Calculations on Na2LiCu3Si6 (R32) with HSE06 (remark: doubtful: it includes the strain energy of another functional's geometry) yield a ΔH_f of 0.23 eV per atom.
Calculations on YPd intermetallic (Pnma) with rVV10 yield a DOS near E_F (about ±0.2 eV) of 0.667 states/eV per atom.
Calculations on W2VS3Se3 (Cm) (+1.5% biaxial strain in the (100) plane) with PBEsol+DMFT yield a long-time d-shell moment in the paramagnet (maximum over sites) of 0.355 Bohr magnetons, a maximum equal-time d-shell moment of 1.819 Bohr magnetons and a mass enhancement factor of 1.238.
With HSE06, we obtain for Pd3In (Pm-3m) (+3.6% biaxial strain in the (110) plane, other dimensions held) a computed E_g of 0.00 eV.
Calculations on SrCF (C2/m) (-4.5% biaxial strain in the (001) plane) with SCAN+rVV10 yield a computed E_g^dir of 4.262 eV.
Calculations on cerium iridium palladium silicide (Ce2Ir3PdSi4) (P-4m2) (at 7.5 GPa) with GGA-PBEsol yield a lattice parameter a of 4.068 Å, a cell length c of 9.783 Å, a density ρ of 11.04 g cm⁻³, an average nearest-neighbour interatomic distance of 2.514 Å, a minimum first-shell distance around Si of 2.337 Å and a maximum distance from Si to its first-shell neighbors of 2.421 Å.
Calculations on KTlCdSnS4 (I222) with HSE06 yield a computed E_g of 3.42 eV.
Calculations on Zr6SnPb (Pm-3) with MACE-MPA-0 (machine-learned potential) yield an atomic volume of 22.4 Å³/atom.